formula, space group, case, theory, remark, result
monoclinic niobium tungsten selenide NbWSe4, Pm, -, rVV10, without LO-TO splitting, ω_max(Γ) 284 1/cm
monoclinic Fe2Nb2Sc2SiGe3, Cm, -0.75% biaxial strain in the (100) plane, r2SCAN meta-GGA, -, unit-cell edge length a 9.976 Å; cell length b 3.784 Å; lattice parameter c 9.352 Å; density 6.716 g/cm³; mean nearest-neighbor separation 2.440 Å; shortest Si nearest-neighbour distance 2.230 Å
rhombohedral ScB6As7, R3, -, PET-OMat-S (machine-learned potential), without LO-TO splitting, ω_max(Γ) 627 1/cm
rhombohedral intermetallic ScRh4In3, R-3m, -, vdW-DF-cx, -, volume per atom 16 Å³/atom